the gas-phase dissociative ionization e⁻ + TeH(NHMe) → Te(NHMe)⁺ + H + 2 e⁻ was studied in B2GP-PLYP-D3(BJ)//ωB97X-D3(BJ) (remark: not checked against measurements; a ground state's spin is unsure), where its thermochemical reaction threshold ΔE(0 K) equals 10.16 eV.